Task: estimate the r2SCAN with semicore states result for an In atom (bonded to 5 O at 2.08 to 2.18 Å) in amorphous InGaZnO4 (cooled at 270 K/ps) (defect-free, quenched sample 4) (remark: such values missed their lab check, which had only other elements; a learned potential made the glass).
Answer: C_Q(¹¹⁵In) 260 MHz

Q: What does HSE06 on r2SCAN geometries give for an In atom (bonded to 6 O at 2.10 to 2.27 Å) in In2O3 (amorphous) (pristine structure from quench run 2) (remark: such values missed their lab check, which had only other elements; a learned potential made the glass; the sign means little, as η is near 1)?
A: The C_Q(¹¹⁵In) is -134 MHz.

Q: What does HSE06 on r2SCAN geometries give for an In atom (with a share of the trapped electrons; neighbours O at 2.19, 2.20, 2.24, 2.28 and 2.63 Å; nearest metal Ga at 2.78 Å; 1.84 Å from the defect) at an O vacancy (charge 0; the missing O was bonded to 2 In and 1 Ga; nearest metals Ga at 1.4 Å, In at 1.8 Å, In at 2.3 Å, Zn at 2.7 Å and Zn at 3.4 Å) in non-crystalline In–Ga–Zn oxide with [In]:[Ga]:[Zn] = 4:2:3 (remark: such values missed their lab check, which had only other elements; a learned potential made the glass; the sign means little, as η is near 1)?
A: The C_Q(¹¹⁵In) is -249 MHz and the η (EFG) is 0.96.

Q: What does r2SCAN give for an In atom (bonded to 5 O at 2.03 to 2.20 Å) in non-crystalline In–Ga–Zn oxide with [In]:[Ga]:[Zn] = 5:1:6 (pristine structure from quench run 3) (remark: such values missed their lab check, which had only other elements; a learned potential made the glass; the sign means little, as η is near 1)?
A: The C_Q(¹¹⁵In) is 189 MHz and the η (EFG) is 0.90.

Task: estimate the LAK on r2SCAN geometries result for an In atom (bonded to 5 O; 3.09 Å from the defect) at an O vacancy (charge 0; the missing O was bonded to 3 In and 1 Zn; nearest metals Zn at 1.6 Å, In at 1.9 Å, In at 2.5 Å, In at 2.9 Å and In at 3.1 Å) in amorphous In-Ga-Zn oxide (In:Ga:Zn = 3:1:2) (remark: such values missed their lab check, which had only other elements; a learned potential made the glass; it may ionize in a larger cell).
Answer: C_Q(¹¹⁵In) 283 MHz

Q: What does HSE06 on r2SCAN geometries give for an In atom (bonded to 6 O; 2.88 Å from the defect) at interstitial H (charge -1; as a hydroxyl; nearest metals In at 2.4 Å, In at 2.5 Å, In at 2.6 Å, Ga at 2.9 Å and In at 2.9 Å) in amorphous In-Ga mixed oxide with a molar In-to-Ga ratio of 3:1 (remark: such values missed their lab check, which had only other elements; a learned potential made the glass; it may ionize in a larger cell; metals trap two of the electrons, and in HSE06 such forms are almost never as stable as charge +1)?
A: The C_Q(¹¹⁵In) is 127 MHz.

Task: estimate the r2SCAN result for an In atom (bonded to 5 O; 2.72 Å from the defect) at an O vacancy holding two H (charge +2; as one H on metal and a hydroxyl; the missing O was bonded to 3 In and 1 Zn; nearest metals Zn at 1.9 Å, In at 2.1 Å, In at 2.2 Å, In at 2.4 Å and In at 3.6 Å) in non-crystalline In–Ga–Zn oxide with [In]:[Ga]:[Zn] = 4:1:1 (remark: such values missed their lab check, which had only other elements; a learned potential made the glass).
Answer: C_Q(¹¹⁵In) 319 MHz and η (EFG) 0.86

Q: What does HSE06 on r2SCAN geometries give for an In atom (bonded to 5 O; 3.61 Å from the defect) at an O vacancy holding one H (charge -1; as H on metal; the missing O was bonded to 1 In, 1 Ga and 1 Zn; nearest metals Ga at 1.9 Å, Zn at 1.9 Å, In at 2.2 Å, In at 3.5 Å and Ga at 3.5 Å) in non-crystalline In–Ga–Zn oxide with [In]:[Ga]:[Zn] = 2:1:2 (remark: such values missed their lab check, which had only other elements; a learned potential made the glass; it may ionize in a larger cell; metals trap two of the electrons, and in HSE06 such forms are almost never as stable as charge +1; the sign means little, as η is near 1)?
A: The C_Q(¹¹⁵In) is 162 MHz.

Task: estimate the LAK on r2SCAN geometries result for an In atom (bonded to 5 O at 2.07 to 2.21 Å) in non-crystalline In–Ga–Zn oxide with [In]:[Ga]:[Zn] = 10:1:1 (pristine structure from quench run 2) (remark: such values missed their lab check, which had only other elements; a learned potential made the glass).
Answer: C_Q(¹¹⁵In) 351 MHz

Task: estimate the HSE06 on r2SCAN geometries result for an In atom (bonded to 5 O and 1 H; to 6 O without the defect; 2.25 Å from the defect) at an O vacancy holding two H (charge +2; as one H on metal and a hydroxyl; the missing O was bonded to 1 In and 2 Zn; nearest metals Zn at 1.9 Å, In at 2.2 Å, Zn at 2.4 Å, In at 3.1 Å and Zn at 3.6 Å) in non-crystalline In–Ga–Zn oxide with [In]:[Ga]:[Zn] = 2:1:3 (remark: such values missed their lab check, which had only other elements; a learned potential made the glass).
Answer: C_Q(¹¹⁵In) -323 MHz

Q: What does r2SCAN with semicore states give for an In atom (bonded to 5 O at 2.11 to 2.25 Å) in non-crystalline In–Ga–Zn oxide with [In]:[Ga]:[Zn] = 2:2:1 (pristine structure from quench run 6) (remark: such values missed their lab check, which had only other elements; a learned potential made the glass)?
A: The C_Q(¹¹⁵In) is -184 MHz.

Q: What does r2SCAN give for an In atom (bonded to 6 O at 2.10 to 2.47 Å) in non-crystalline In–Ga–Zn oxide with [In]:[Ga]:[Zn] = 2:1:1 (pristine structure from quench run 7) (remark: such values missed their lab check, which had only other elements; a learned potential made the glass)?
A: The C_Q(¹¹⁵In) is 267 MHz and the η (EFG) is 0.71.

Q: What does HSE06 on r2SCAN geometries give for an In atom (bonded to 6 O at 2.11 to 2.46 Å) in amorphous In-Zn mixed oxide with a molar In-to-Zn ratio of 1:1 (pristine structure from quench run 3) (remark: such values missed their lab check, which had only other elements; a learned potential made the glass)?
A: The C_Q(¹¹⁵In) is 233 MHz.

Task: estimate the HSE06 on r2SCAN geometries result for an In atom (bonded to 5 O; 3.16 Å from the defect) at interstitial H (charge -1; as a hydroxyl; nearest metals Zn at 2.6 Å, In at 2.6 Å, Zn at 3.0 Å, In at 3.0 Å and In at 3.2 Å) in non-crystalline In–Ga–Zn oxide with [In]:[Ga]:[Zn] = 5:1:3 (remark: such values missed their lab check, which had only other elements; a learned potential made the glass; it may ionize in a larger cell; metals trap two of the electrons, and in HSE06 such forms are almost never as stable as charge +1; includes a lasting rearrangement of the glass).
Answer: C_Q(¹¹⁵In) -186 MHz

Q: What does r2SCAN give for an In atom (bonded to 5 O; 3.48 Å from the defect) at an O vacancy (charge 0; the missing O was bonded to 1 In, 2 Ga and 1 Zn; nearest metals Ga at 1.6 Å, In at 1.6 Å, Zn at 1.9 Å, Ga at 3.2 Å and Ga at 3.2 Å) in non-crystalline In–Ga–Zn oxide with [In]:[Ga]:[Zn] = 1:2:1 (remark: such values missed their lab check, which had only other elements; a learned potential made the glass; includes a lasting rearrangement of the glass; the sign means little, as η is near 1)?
A: The C_Q(¹¹⁵In) is 246 MHz and the η (EFG) is 0.94.

Task: estimate the r2SCAN result for an In atom (bonded to 5 O; 3.44 Å from the defect) at interstitial H (charge -1; as H on metal; nearest metals In at 1.8 Å, In at 2.1 Å, In at 2.7 Å, Zn at 3.1 Å and Zn at 3.4 Å) in amorphous In-Zn mixed oxide with a molar In-to-Zn ratio of 2:1 (remark: such values missed their lab check, which had only other elements; a learned potential made the glass; usually not the lowest form at this charge).
Answer: C_Q(¹¹⁵In) 159 MHz and η (EFG) 0.78